DFT results

[HSE06] MgHgZn2TeSe3 [Cm], +1.5% biaxial strain in the (001) plane: effective mass of electrons = 0.13 m0
[r²SCAN] Cr2LuYO8 [I-4m2], no spin: V/N = 13.0 Å3/atom
[r2SCAN+D3(BJ)] BiSc5Te4 [Immm]: V/N = 25.3 Å3/atom
[PBEsol] Na2FeH4 [I4/mmm] (remark: without LO-TO splitting): ω_max(Γ) = 1622 1/cm
[LDA] ZnSnPbSe3 [P3m1] (remark: doubtful: it includes the strain energy of another functional's geometry): ΔHf = -0.31 eV per atom
[r²SCAN] ZnWV [P3m1], +2% biaxial strain in the (11-20) plane, other dimensions held: near-Fermi-level density of states (DOS, window half-width ≈ 0.2 eV) = 0.786 states/eV per atom, mean Fermi speed = 2.841 10⁵ m/s, strain energy = 16.66 meV per atom, direction-averaged in-plane stress σip (positive for tension) = 8.709 GPa
[PBEsol] Ag3AsSe3 [R3c], +1.5% biaxial strain in the (0001) plane (remark: doubtful): effective mass of electrons = 0.39 m0
[GW (G0W0 from r2SCAN)] Fe2As2N3Br3 [P1]: calculated lowest direct band-gap energy E_dir = 1.292 eV
[PBEsol] WV4 [R-3m], at 4.5 GPa: near-Fermi-level density of states (DOS, window half-width ≈ 0.2 eV) = 1.356 states/eV per atom
[PBEsol] ε-Fe, spins 120° spiral: unit cell dimension a = 2.428 Å, lattice parameter c = 3.836 Å, ρ_calc = 9.469 g cm⁻³, average nearest-neighbor distance ⟨dNN⟩ = 2.376 Å [experiment: Fe (Im-3m): density = 7870 kg/m³, or 7.87 g/cm³ (at STP)]
[LDA] Bi2PS [R-3m]: calculated VBM–CBM gap = 0.00 eV
[r²SCAN] InNi2Ti [P4/mmm] (remark: without LO-TO splitting): ω_max(Γ) = 288 1/cm